compound  case  theory  remark  result
clean molybdenum (110) surface  reaction [C6H5N]H* + Mo(MeCp)(CO)2(NO) → [C6H5N]Mo(CO)2(NO)* + MeCpH (Mo(MeCp)(CO)2(NO) = dicarbonyl(methylcyclopentadienyl)(nitrosyl)molybdenum) at a full inhibitor layer of aniline (bound by aniline → C6H6N* + ½ H2; 2.6 per nm²), cell footprint 1.54 nm², gas pressure set to 10 Pa  transition-state theory on optB88-vdW//r2SCAN+rVV10  not checked against measurements; an upper limit; from a constrained structure, not a true saddle; the final products' energy is unknown; the true top may be higher; with estimated vibrations  log10 of the net rate per site in s⁻¹, ignoring competing reactions (150 °C) -25.2; log10 of the net rate per site in s⁻¹, ignoring competing reactions (250 °C) -21.3; log10 of the net rate per site in s⁻¹, ignoring competing reactions (350 °C) -18.5
bare Cu(111)  reaction [C3H7O]* + Hf(NMe2)4 → NMe2* + [C3H7O]Hf(NMe2)3 (Hf(NMe2)4 = tetrakis(dimethylamido)hafnium) at a full inhibitor layer of isopropanol (bound by iPrOH → C3H7O* + ½ H2; 3.4 per nm²), less one molecule per cell,, 1.48 nm² cell, gas at 10 Pa  transition-state theory on r2SCAN+rVV10  not checked against measurements; from a constrained structure, not a true saddle; the products lie above the transition state; the top may be a constrained point on the way into the layer; with estimated vibrations  log10 of the net rate per site in s⁻¹, ignoring competing reactions (150 °C) -5.5; log10 of the net rate per site in s⁻¹, ignoring competing reactions (250 °C) -5.5; log10 of the net rate per site in s⁻¹, ignoring competing reactions (350 °C) -5.4
clean TiN(100)  reaction [C4H9S]* + GaCl3 → Cl* + [C4H9S]GaCl2 at a full inhibitor layer of butanethiol (bound by BuSH → C4H9S* + ½ H2; 5.6 per nm²), less one molecule per cell,, cell footprint 1.78 nm², gas pressure set to 10 Pa  transition-state theory on r2SCAN+rVV10  not checked against measurements; from a constrained structure, not a true saddle; in the adsorbed product the ligand only bridges to the surface; the reference layer relaxed to a lower form; the top may be a constrained point on the way into the layer; with estimated vibrations  log10 of the net rate per site in s⁻¹, ignoring competing reactions (150 °C) -2.0; log10 of the net rate per site in s⁻¹, ignoring competing reactions (250 °C) -1.7; log10 of the net rate per site in s⁻¹, ignoring competing reactions (350 °C) -1.4
a-HfO2 slab with 6.7 surface OH per nm²  reaction Hf(NMe2)4 → HfC8H24N4(H)* (in which the surface's O-H bond parts, with what it took from the surface in brackets; Hf(NMe2)4 = tetrakis(dimethylamido)hafnium) at a full inhibitor layer of (dimethylamino)dimethyl(3,3,3-trifluoropropyl)silane (bound by SiMe2(C2H4CF3)(NMe2) + H* → SiC5H10F3* + C2H7N; 1.7 per nm²), cell footprint 1.19 nm², gas pressure set to 10 Pa  transition-state theory on optB88-vdW//r2SCAN+rVV10  not checked against measurements; a product has no bond to the surface, and might desorb; one patch of a glass that a learned potential made; the product can fall back, so it assumes a further step that takes 1 s; with estimated vibrations  log10 of the net rate per site in s⁻¹, ignoring competing reactions (150 °C) -16.3; log10 of the net rate per site in s⁻¹, ignoring competing reactions (250 °C) -17.2; log10 of the net rate per site in s⁻¹, ignoring competing reactions (350 °C) -17.7
a-Si3N4 with 4.3 NH2/nm² and 4.3 NH/nm²  reaction N-H* + Hf(NMe2)4 → N-Hf(NMe2)3* + HNMe2 (Hf(NMe2)4 = tetrakis(dimethylamido)hafnium) at a full inhibitor layer of (3-aminopropyl)triethoxysilane (bound by APTES → SiC9H22NO3* + H*; 1.7 per nm²), cell footprint 1.16 nm², gas pressure set to 10 Pa  transition-state theory on optB88-vdW//r2SCAN+rVV10  not checked against measurements; an unconfirmed saddle; its edge-sharing tetrahedra may be unusually reactive; one patch of a glass that a learned potential made; the reference layer relaxed to a lower form; the separated products may be too high; the slab has a lower form; with estimated vibrations  log10 of the net rate per site in s⁻¹, ignoring competing reactions (150 °C) -6.0; log10 of the net rate per site in s⁻¹, ignoring competing reactions (250 °C) -6.3; log10 of the net rate per site in s⁻¹, ignoring competing reactions (350 °C) -6.6
NH2-covered SiO2(101) in the α-cristobalite phase with an areal density of 4.9 NH2/nm²  reaction N-H* + Hf(MeCp)2Me(OMe) → N-Hf(MeCp)2(OMe)* + CH4 (Hf(MeCp)2Me(OMe) = methoxo(methyl)bis(methylcyclopentadienyl)hafnium), cell footprint 1.63 nm², gas pressure set to 10 Pa  transition-state theory on rev-vdW-DF2//r2SCAN+rVV10  this method missed its lab check on sticking probabilities; the slab has a lower form; the surface is metastable, as it has a lower form; with estimated vibrations  log10 of the net rate per site in s⁻¹, ignoring competing reactions (150 °C) -10.9; log10 of the net rate per site in s⁻¹, ignoring competing reactions (250 °C) -9.7; log10 of the net rate per site in s⁻¹, ignoring competing reactions (350 °C) -8.8; log10 of the net rate per site in s⁻¹, ignoring competing reactions (450 °C) -8.2
clean ruthenium (0001) surface  reaction Ru(EtCp)2 → C14H17Ru* + H* (by C-H scission; Ru(EtCp)2 = bis(ethylcyclopentadienyl)ruthenium) at a full inhibitor layer of (3-aminopropyl)triethoxysilane (bound by APTES → SiC9H22NO3* + ½ H2; 1.3 per nm²), less one molecule per cell,, cell footprint 1.57 nm², gas pressure set to 10 Pa  transition-state theory on optB88-vdW//r2SCAN+rVV10  not checked against measurements; a higher saddle may lie on the way; assumes that the H is carried off; with estimated vibrations  log10 of the net rate per site in s⁻¹, ignoring competing reactions (150 °C) 4.2; log10 of the net rate per site in s⁻¹, ignoring competing reactions (250 °C) 4.1; log10 of the net rate per site in s⁻¹, ignoring competing reactions (350 °C) 4.1
amorphous WO3 with 4.1 OH/nm² (model of the native oxide on W)  reaction C2H3O2* + H2 → AcOH + H* at a full inhibitor layer of acetic acid (bound by AcOH + OH* → C2H3O2* + H2O; 3.4 per nm²), cell footprint 1.46 nm², gas pressure set to 10 Pa  transition-state theory on optB88-vdW//r2SCAN+rVV10  r2SCAN+rVV10 missed its lab check on layers' densities and losses; from a constrained structure, not a true saddle; one patch of a glass that a learned potential made; other bonds change too; the loss may only thin the layer; the reference surface relaxed to a lower form; with estimated vibrations  log10 of the net rate per site in s⁻¹, ignoring competing reactions (150 °C) -8.8; log10 of the net rate per site in s⁻¹, ignoring competing reactions (250 °C) -6.4; log10 of the net rate per site in s⁻¹, ignoring competing reactions (350 °C) -4.7; log10 of the net rate per site in s⁻¹, ignoring competing reactions (450 °C) -3.5